Computed values

AgBrCl, nanosheet by DFT-LDA => E_vac − E_F 6.60 eV
Hf2InN(11-20) (R3m), 9.6 Å thin film by r2SCAN+SOC (remark: doubtful: it includes the strain energy of another functional's geometry) => surface energy γ 1.81 J/m^2
W5GeSi9 (I4mm) by DFT (PBEsol) => elastic tensor component C33 538.0 GPa, elastic tensor component C44 206.0 GPa, VRH Poisson's ratio 0.167
BaPb3(0001) (R-3m), 14.2 Å thin film by DFT (PBEsol) => average DOS within approximately ±0.2 eV of the Fermi level 0.458 states/eV per atom
MgLaAgIn (F-43m), tin on the indium site (Sn_In), sublattice concentration 1/8 by r2SCAN meta-GGA => average DOS within approximately ±0.4 eV of the Fermi level 0.388 states/eV per atom
Nb3Rh (Fm-3m) by DFT-LDA => theoretical VBM–CBM gap 0.00 eV [observed: Nb3Rh (A15, Pm-3n): band gap = 0 eV (a metal, no gap)]
Mo3SnS6Se2 (P3m1), germanium on the tin site (Ge_Sn), sublattice concentration 1/4 by rVV10 => substitution energy E_sub -0.32 eV
Sc5Pd2As (Fmmm), neutral As vacancy, 32-atom cell, from the pure elements by DFT (PBEsol) => defect formation energy 4.04 eV
CoAl2S4 (I41/amd), phosphorus on the sulfur site (P_S), sublattice concentration 1/16 by CAM-B3LYP (remark: not the ground state; doubtful: the moment doesn't fit the electron count, so bands are partly filled on this k-mesh) => theoretical largest E_g near the Fermi energy 1.444 eV, theoretical occupied-unoccupied gap 0.000 eV, net spin magnetisation per cell 11.5 μ_B, maximum local spin moment 2.558 μ_B
TmZnSn2(101) (P4/nmm), 4.0 Å thin film by DFT (PBEsol) => theoretical VBM–CBM gap 0.00 eV
Ba2V3O9 (P21), lanthanum on the barium site (La_Ba) (10-fold site), sublattice concentration 1/4 by HSE06 hybrid DFT => net spin magnetisation per cell 3 μ_B
Al2NP (P-4m2), carbon on the nitrogen site (C_N), sublattice concentration 1/8 by SCAN+rVV10 => average DOS within approximately ±0.4 eV of the Fermi level 0.185 states/eV per atom
Au3Sn3Bi(0001) (R-3), 12.1 Å thin film by HSE06 hybrid DFT => E_vac − E_F 4.58 eV
Pb7SnS6Se2 (P-1), neutral O interstitial, 32-atom cell, from the pure elements by WC (remark: doubtful: it includes the strain energy of another functional's geometry) => defect formation energy -0.20 eV
HgGaTeI (P3m1), nanosheet, 3-layer-thick film by r2SCAN+D3(BJ) (remark: doubtful) => average electron effective mass 0.34 mₑ
Be8Se5O3 (Cm) by PBEsol+D3(BJ) => average electron effective mass 0.42 mₑ